{"compound": "thermal atomic layer deposition of TiSi₂ on the Si-terminated (021) surface of C49-phase TiSi₂ (lattice parameters a < c < b) using TiBr₄ followed by SiH₄", "system": "doses: 10 Pa for 2 s then 100 Pa for 10 s, with 5 s purges", "method": "a mean-field microkinetic model on r2SCAN+rVV10//rev-vdW-DF2 (worse than guessing on published processes)", "remark": "this model missed its lab check; some by-products' volatility is assumed; self-limited growth", "net Si GPC at 400 °C [atoms/nm²]": 1.7, "net Ti GPC at 400 °C [atoms/nm²]": 0.85}